1. YMn7O12 (Im-3): r2SCAN largest atomic magnetic moment 3.43 μB, magnetisation μ0M 1.61 T, absolute value of the spin polarization at EF 100 %, ferromagnetic stabilization energy relative to the lowest competing magnetic order 48.5 meV per magnetic atom